DFT results

Crystal, Space group, Case, Theory, Surface energy per unit area [J/m²]
MnGaB(110) surface, "Cmmm, orthorhombic", 8.3 Å thick layer, r²SCAN, 1.73
IrCoGe2, Fm-3m, "(110) surface, 4.2 Å film", r²SCAN, 0.87
Ti2RuNi2Al5(110) surface, "P4/mmm, tetragonal", 6.2 Å thick layer, GGA-PBEsol, 1.96
LaIr2GaGe, P4/nmm, "(100) surface, 6.3 Å film", GGA-PBEsol, 1.54